First-principles data

We ran r2SCAN, with a whole hole on cubic K2LiAlF6 (element: Li, hole: whole) and found that its Li K-edge energy at the first inflection point (full core hole) is 62.10 eV, its energy of the first absorption maximum at the lithium K edge in the full-core-hole (FCH) approximation is 62.50 eV, its cross-section σ at the first lithium K-edge NEXAFS peak with a full 1s hole is 26.70 Mb and its Li K-edge XAS energy at maximum intensity, E_max (FCH) is 62.50 eV.
When Rb2LiAlH6 (space group Fm-3m) (element: Li, hole: whole) is calculated with r2SCAN, with a whole hole, the Li K-edge energy at the first inflection point (full core hole) is 59.20 eV, the energy of the first absorption maximum at the lithium K edge in the full-core-hole (FCH) approximation is 59.60 eV, the cross-section σ at the first lithium K-edge NEXAFS peak with a full 1s hole is 17.21 Mb and the Li K-edge XAS energy at maximum intensity, E_max (FCH) is 59.60 eV.